YbNi4Cd [F-43m, cubic], (100)-oriented surface, terminated by a half-occupied layer of Yb, with 2 Ni beneath by r2SCAN meta-GGA -> electron work function 3.11 eV
MgAl2O4 [P3m1, trigonal], (11-20)-oriented surface, terminated by a half-occupied layer of AlO2, with MgAlO2 beneath by r2SCAN meta-GGA -> calculated Eg(surface) 3.35 eV
CsCl-type YZn, (111)-oriented surface, terminated by a half-occupied layer of Zn, with Y beneath by r2SCAN meta-GGA -> shift of the outer Zn atoms toward the vacuum, relative to the slab midplane -0.37 Å
sapphire (Al2O3), Zn_{Al}-H_{i} complex by r2SCAN meta-GGA -> (1+/2+) CTL above the VBM -0.37 eV, (0/1+) CTL above the VBM 0.19 eV, (2−/0) CTL above the VBM 5.19 eV
Y3BiO7 [P-1, triclinic] by r2SCAN meta-GGA -> shortest Bi–O bond length 2.05 Å, shortest Y–O bond length 2.20 Å
brownmillerite Ca2MnAlO5, point defect V_{O}⁰, site 8c at 0.01 0.75 0.24, O-rich by r²SCAN+U -> formation energy before geometry optimization 4.65 eV, change in total magnetic moment 2 μ_B
Sc2Ni3Si [P63/mmc], (10-12) surface, ending in Sc over 2 Ni, Sc and Ni by r2SCAN meta-GGA -> electron work function 3.15 eV
C6H3B3F9K3 [P-1, triclinic], (011)-oriented surface, F-terminated, with F, a half-occupied layer of K, BF, H and F beneath by r²SCAN+rVV10 -> surface energy 0.33 J m-2